Co2PtAl4 [R-3m, rhombohedral] was studied in HSE06, where its volume per atom equals 13.3 Å³/atom.
ordered ZnS0.25Se0.75 [Pmm2, orthorhombic] was studied in PBEsol, where its volume per atom equals 21.5 Å³/atom.
Within PBEsol, double perovskite Ba2MgMoO6 is found to have a volume per atom of 13.1 Å³/atom.
Co2AuSn [P4/mmm, tetragonal] (-2% (100) biaxial strain) was studied in PET-OMat-S (machine-learned potential), where its volume per atom equals 14.4 Å³/atom.
PtI2Br [C2/c, monoclinic] was studied in HSE06, where its volume per atom equals 36.0 Å³/atom.
Within HSE06, Co2Ag2Ir3 [Cm, monoclinic] (remark: doubtful: it relaxed to a cell whose proportions differ from the given one's by over 8%) is found to have a volume per atom of 14.8 Å³/atom.
Within PBEsol, Cu2SnSiP4 [C2] is found to have a volume per atom of 19.1 Å³/atom.
Within MEAM (force field), VNi5 [Cmmm, orthorhombic] (under uniaxial strain of +1.5% in the [001] direction) (remark: doubtful: it relaxed to a cell whose proportions differ from the given one's by over 8%) is found to have a volume per atom of 11.7 Å³/atom.
CdMg3O4 [R-3m] was studied in SevenNet-l3i5 (machine-learned potential), where its volume per atom equals 10.6 Å³/atom.
Within PET-OMat-S (machine-learned potential), Ti3Ge [Pm-3n, cubic] is found to have a volume per atom of 16.1 Å³/atom.
Nb2WSi3C6 [P3m1, trigonal] was studied in LAK, where its volume per atom equals 12.3 Å³/atom.
ScCu3P2 [P-3m1, trigonal] was studied in r2SCAN-L, where its volume per atom equals 14.1 Å³/atom.
Within r2SCAN, Sr2Ag2NiO2Se2 [I4/mmm, tetragonal] is found to have a volume per atom of 18.1 Å³/atom.
Mn2Ni4PtPd [Pmmm, orthorhombic] (+0.75% (001) biaxial strain) was studied in r2SCAN, where its volume per atom equals 12.6 Å³/atom.
Within r2SCAN, ordered MgZr0.5Ti0.5O3 [R3, rhombohedral] (+1.2% (11-20) biaxial strain) is found to have a volume per atom of 11.0 Å³/atom.
CsHfCl3 [P63/mmc] was studied in LDA, where its volume per atom equals 25.3 Å³/atom.